Calculated properties

Crystal; Case; Method; Remark; (d_7,8 − d_bulk)/d_bulk for cation planes numbered from the +P face [%]
unsupported (001) nanosheet comprising 8 cationic layers of orthorhombic Pca21-Hf0.5Zr0.5O2; polar axis c, Hf and Zr in alternate planes, with 2 H2O taken up on each face and 1 × (H⁺ taken off on the positive face and H⁺ added on the negative face) per 26 Å² cell; r²SCAN+rVV10; not checked against measurements; -0.5